Calculated properties

Crystal	Symmetry	System	Functional	Result
ZrPdSe<sub>4</sub>	P2/m, #10	[001] axis strained uniaxially by -2.4%	rev-vdW-DF2	distance from selenium to the furthest atom in its first coordination sphere 2.694 angstrom; mean transverse normal strain 0.735 %
NbW<sub>2</sub>MoSe<sub>8</sub>	Imm2, #44	-	PBE+D3(BJ)	distance from selenium to the furthest atom in its first coordination sphere 2.572 angstrom
LuNbSe6	Pm	at 3 GPa	PBE+D3(BJ)	distance from selenium to the furthest atom in its first coordination sphere 2.835 angstrom; (V − V<sub>0</sub>)/V<sub>0</sub> -5.638 %
β-SnSe	-	-	rev-vdW-DF2	distance from selenium to the furthest atom in its first coordination sphere 3.025 angstrom
Sb<sub>2</sub>Se<sub>3</sub>	Pnma, #62	[010] axis strained uniaxially by +3%	PBE+D3(BJ)	distance from selenium to the furthest atom in its first coordination sphere 2.808 angstrom; mean transverse normal strain -1.018 %
CdZn<sub>2</sub>SeTe<sub>2</sub>	Cm, #8	+2.4% equibiaxial strain in (010)	r2SCAN	distance from selenium to the furthest atom in its first coordination sphere 2.703 angstrom; out-of-plane strain normal to (010) -1.700 %
Mo<sub>4</sub>S<sub>3</sub>Se<sub>4</sub>Te	Pm, #6	[010] axis strained uniaxially by +0.5%	PBE+D3(BJ)	distance from selenium to the furthest atom in its first coordination sphere 2.537 angstrom; mean transverse normal strain -0.094 %
Cu<sub>2</sub>WS<sub>2</sub>Se<sub>2</sub>	Fmm2, #42	[010] axis strained uniaxially by -0.8%	PBE+D3(BJ)	distance from selenium to the furthest atom in its first coordination sphere 2.428 angstrom; mean transverse normal strain 0.246 %
Cu<sub>2</sub>In<sub>2</sub>SSe<sub>3</sub>	C2, #5	+4.5% equibiaxial strain in (100)	LDA	distance from selenium to the furthest atom in its first coordination sphere 2.621 angstrom; out-of-plane strain normal to (100) -6.269 %
ordered Sb<sub>2</sub>Se<sub>1.5</sub>Te<sub>1.5</sub>	P-1, #2	-	r²SCAN+D3(BJ)	distance from selenium to the furthest atom in its first coordination sphere 3.139 angstrom
Be<sub>3</sub>ZnO<sub>3</sub>Se	Pm, #6	[100] axis strained uniaxially by +0.75%	PBEsol	distance from selenium to the furthest atom in its first coordination sphere 2.751 angstrom; mean transverse normal strain -0.200 %
CdMn<sub>2</sub>ZnSe<sub>4</sub>	Pm, #6	+3% equibiaxial strain in (100)	PBE	distance from selenium to the furthest atom in its first coordination sphere 2.689 angstrom; out-of-plane strain normal to (100) -2.431 %